DFT results

Compound & Case & Theory & Remark & lg of the substrate-to-substrate uptake rate ratio, Mo(110) divided by SiO₂, T = 150 °C & lg of the substrate-to-substrate uptake rate ratio, Mo(110) divided by SiO₂, T = 250 °C & lg of the substrate-to-substrate uptake rate ratio, Mo(110) divided by SiO₂, T = 350 °C \\
\hline
clean Mo(110) compared with amorphous SiO₂ with an OH density of 4.1 nm⁻² & initial uptake of tetrakis(dimethylamido)molybdenum with no inhibitor, precursor partial pressure 10 Pa & transition-state theory on rev-vdW-DF2//r²SCAN+rVV10 (no better than guessing on published processes) & this method missed its lab check on sticking probabilities; first steps on ideal surfaces, not a film's selectivity; one patch of a glass that a learned potential made; the slab has a lower form; this approach missed its lab check on selectivity; uptake on Mo(110) may be too high; uptake on SiO2 may be too high & 0.0 & 0.0 & 0.0 \\